{"formula": "niobium selenide (Nb5Se2)", "sg": "#139", "xc": "HSE06+D3(BJ)", "calculated energy gap [eV]": 0.00}
{"formula": "V-W-Mo compound V3W3Mo", "sg": "#2", "case": "Ti_Mo defect, site fraction 1/4", "xc": "MACE-MPA-0 (machine-learned potential)", "energy of substitution [eV]": 0.27}
{"formula": "In2GaTeSe2", "sg": "#8", "xc": "r²SCAN+D3(BJ)+SOC", "electron band mass [m0]": 0.14}
{"formula": "K2CdSbH(010) surface", "sg": "#11", "case": "film thickness 9.6 Å", "xc": "mBEEF", "E_vac − E_CBM [eV]": 1.99}
{"formula": "CoAg3Al3", "sg": "R3m", "case": "(11-20) surface, 5.7 Å film", "xc": "PBEsol", "electron work function [eV]": 4.39}
{"formula": "Mg-Y-Pd-Au compound MgYPdAu", "sg": "#216", "xc": "PBEsol", "volume [Å³/atom]": 19.2}
{"formula": "SnPtS3Se", "sg": "#8", "case": "2D sheet, 3-layer-thick film", "xc": "r²SCAN+D3(BJ)", "avg. NN distance r_NN [Å]": 2.457, "distance between the outermost atomic planes [Å]": 14.65, "mean interlayer d-spacing [Å]": 5.758}
{"formula": "ordered Sb2S0.5Te2.5", "sg": "#12", "case": "2D sheet, 1-layer slab", "xc": "rSCAN", "calculated energy gap [eV]": 0.68}
{"formula": "La-Au-Zn compound LaAu7Zn5", "sg": "#5", "case": "Cu_Au defect (next to 9 Au, 1 La and 4 Zn), site fraction 1/14", "xc": "PBEsol", "energy of substitution [eV]": 0.49}
{"formula": "Zn3BPO7", "sg": "#8", "case": "Se_O defect (site 1 of 9), site fraction 1/28", "xc": "HSE06", "calculated max. energy gap near E_F [eV]": 4.359, "calculated E_gap (HOMO-LUMO) [eV]": 4.359}
{"formula": "In5AlP4Sb2", "sg": "P1", "case": "As substituting for P (site 2 of 4), 1 in 8", "xc": "r²SCAN", "unit-cell parameter a [Å]": 4.295, "cell length b [Å]": 7.430, "unit cell dimension c [Å]": 11.36, "⟨d⟩ from the doped site to its 4 NNs [Å]": 2.617, "relative change in mean atomic volume [%]": 0.851}
{"formula": "face-centered cubic platinum", "case": "Fe_Pt defect, site fraction 1/27", "xc": "rev-vdW-DF2", "remark": "doubtful", "N(E) within ~0.4 eV of E_F [states/eV per atom]": 1.410, "total spin magnetic moment of the cell [Bohr magnetons]": 5.231}
{"formula": "lithium magnesium indium oxide (LiMgInO3)", "sg": "#44", "case": "(010)-oriented surface, film thickness 4.3 Å", "xc": "SCAN", "calculated minimum direct band gap [eV]": 2.588}
{"formula": "Ta-Cr compound TaCr2", "sg": "#227", "case": "Na_Ta defect, site fraction 1/8", "xc": "r²SCAN", "N(E) within ~0.4 eV of E_F [states/eV per atom]": 0.703}
{"formula": "scandium(III) selenide", "sg": "#148", "case": "Hf_Sc defect (site 3 of 3), site fraction 1/16", "xc": "LDA", "remark": "doubtful", "total spin magnetic moment of the cell [Bohr magnetons]": 0.005, "largest atomic spin magnetic moment [Bohr magnetons]": 0.000}
{"formula": "Co-Ag-Al compound Co4AgAl5", "sg": "#123", "case": "Cu_Ag defect, site fraction 1/4", "xc": "r²SCAN", "remark": "doubtful", "energy of substitution [eV]": -0.64}